Simulation summary

rhodium silicide (space group Pnma) / DFT-r2SCAN / formation energy: -0.8 eV per atom [measured: RhSi (P213): formation enthalpy -122.17 kJ/mol]